Simulation summary

We ran r2SCAN on RuRhPt4 in P4/mmm and found that its single-crystal elastic constant C11 is 440 GPa, its single-crystal elastic constant C12 is 170 GPa, its single-crystal elastic constant C13 is 215 GPa, its single-crystal elastic constant C33 is 381 GPa, its single-crystal elastic constant C44 is 123 GPa and its single-crystal elastic constant C66 is 101 GPa.
We ran r2SCAN on La4Co4Ga in C2/m and found that its single-crystal elastic constant C11 is 55.1 GPa, its single-crystal elastic constant C12 is 43.7 GPa, its single-crystal elastic constant C13 is 51.6 GPa, its single-crystal elastic constant C22 is 100 GPa, its single-crystal elastic constant C23 is 43.6 GPa and its single-crystal elastic constant C33 is 88.4 GPa.
We ran r2SCAN on CeCu2Ge2 in I4/mmm and found that its Ce 5d PDOS per atom integrated over occupied states is 2.3, its centroid of the occupied Ce 5d PDOS (E_F = 0) is -2.80 eV, its Ce 4f PDOS per atom integrated over occupied states is 1.1, its centroid of the occupied Ce 4f PDOS (E_F = 0) is -0.49 eV, its Cu 3d PDOS per atom integrated over occupied states is 9.7 and its centroid of the occupied Cu 3d PDOS (E_F = 0) is -3.49 eV.
When ZrNiPdAl in P63mc is calculated with r2SCAN, the resistivity–mean free path product along the worst axis is 14.3 ×10⁻¹⁶ Ω m².
When La2AgInS5 in Cmc21 is calculated with r2SCAN + SOC, the valence-band spin splitting Δ_v is 0.00 meV and the SOC-induced conduction-band spin splitting is 0.00 meV.
When ZnCm6Si2S14 in P3 is calculated with r2SCAN, the zinc electric field gradient (V_zz) is 0.26 ×10²¹ V/m², the EFG asymmetry (Zn) is 0.00, the magnitude of the Zn quadrupole coupling constant is 0.779 MHz and the highest nuclear quadrupole resonance frequency of zinc is 0.234 MHz.
We ran r2SCAN shifted to the HSE06 gap on Na3P in P63cm and found that its calculated absorption onset energy minus bandgap is 0.05 eV, its photon energy at which the direct absorption coefficient reaches 10 μm⁻¹ is 2.46 eV, its α_dir(589 nm) is 7.7 per μm and its photovoltaic efficiency limit of a 0.5 μm film from direct optical transitions is 30.1 %.
When Ca4AsP2 in I-42d is calculated with r2SCAN, the avg. Im ε_inter for λ from 800 to 2500 nm is 9.1.
We ran r2SCAN on RbLiCdO2 in C2/m and found that its ΔE_hull is 0.0 meV per atom, its cohesive energy E_c is 3.29 eV atom⁻¹ and its density ρ is 4.85 g/cm3.
We ran r2SCAN on Ba4AuN in Cmcm and found that its Re(ε) at 633 nm is 1.7 and its imaginary permittivity ε″ at 633 nm is 4.0.
When KCeMo2O8 in P-3m1 is calculated with r2SCAN+U, the site-projected magnetic moment of Ce is 0.95 μ_B.
When NaTcRhP2 in I-4m2 is calculated with r2SCAN, the nearest-neighbour Rh–P distance is 2.33 Å, the nearest-neighbour Tc–P distance is 2.33 Å and the nearest-neighbour Na–P distance is 3.12 Å.
When LaNiPd in P-6m2 is calculated with r2SCAN, the Re(ε) at 633 nm is 1.2 and the imaginary permittivity ε″ at 633 nm is 25.
When ScPTe in Pnma is calculated with r2SCAN, the resistivity–mean free path product along the worst axis is 672 ×10⁻¹⁶ Ω m².
We ran r2SCAN+rVV10 on Ba2SrSbN in P4/mmm and found that its Re(ε) at 633 nm is 9.6 and its imaginary permittivity ε″ at 633 nm is 5.0.
When MnZrTaO6 in P42nm is calculated with r2SCAN+U, the manganese electric field gradient (V_zz) is -9.15 ×10²¹ V/m², the EFG asymmetry (Mn) is 0.27, the magnitude of the Mn quadrupole coupling constant is 73.0 MHz, the highest nuclear quadrupole resonance frequency of manganese is 21.6 MHz, the zirconium electric field gradient (V_zz) is -7.78 ×10²¹ V/m² and the EFG asymmetry (Zr) is 0.21.
When Sr2GeSi2 in C2/m is calculated with HSE06, the calculated band gap is 0.0 eV.
When Y2Ag2Ga3 in Cmcm is calculated with r2SCAN, the silver electric field gradient (V_zz) is -5.98 ×10²¹ V/m² and the EFG asymmetry (Ag) is 0.46.
When Mg2Au2In in P4/mbm is calculated with r2SCAN, the spectral extent of optical hyperbolicity is 0.00 eV and the avg. Im ε_inter for λ from 800 to 2500 nm is 63.
We ran r2SCAN + SOC on HgC12N6H8Cl2 in P-1 and found that its r2SCAN+SOC band gap is 1.34 eV.
When RbKZn2Sb2 in P-3m1 is calculated with HSE06, the calculated band gap is 1.3 eV.
When VMo7 in P4/mmm is calculated with r2SCAN, the spectral extent of optical hyperbolicity is 0.00 eV and the avg. Im ε_inter for λ from 800 to 2500 nm is 27.
When NbMn2Co3 in Cmmm is calculated with r2SCAN, the nearest-neighbour Nb–Co distance is 2.51 Å and the nearest-neighbour Mn–Co distance is 2.52 Å.
When V6AlSb in Amm2 is calculated with r2SCAN, the total spin magnetic moment with spin-orbit coupling is 0.83 μB per formula unit.